Calculated properties

## clean tungsten (110) surface, reaction Hf(NMe2)4 → C8H23HfN4* + H* (by C-H scission; Hf(NMe2)4 = tetrakis(dimethylamido)hafnium) at a full inhibitor layer of (3-aminopropyl)triethoxysilane (bound by APTES → SiC7H18NO2* + C2H5O*; 1.3 per nm²), less one molecule per cell,, 1.48 nm² cell, gas at 10 Pa
transition-state theory on r²SCAN+rVV10 results
remark: not checked against measurements; an unconfirmed saddle; with estimated vibrations
Arrhenius activation energy of the reaction from the adsorbed state at 250 °C: 0.57 eV
log10 of the pre-exponential factor for the reaction from the adsorbed state in s⁻¹ at 250 °C: 13.1
log10 of the surface reaction rate constant relative to the adsorbed state, k in s⁻¹, T = 250 °C: 7.6
log10 of the reverse rate constant in s⁻¹ at 250 °C: -0.7
decadic logarithm of the reaction probability per incident molecule at 250 °C: 0.0